| crystal | space group | case | theory | remark | surface energy per unit area [J m-2] |
|---|---|---|---|---|---|
| Pt2RhB | #59 | (1 0 0) surface, 8.3-Å-thick slab | SG4 | doubtful: it includes the strain energy of another functional's geometry | 2.22 |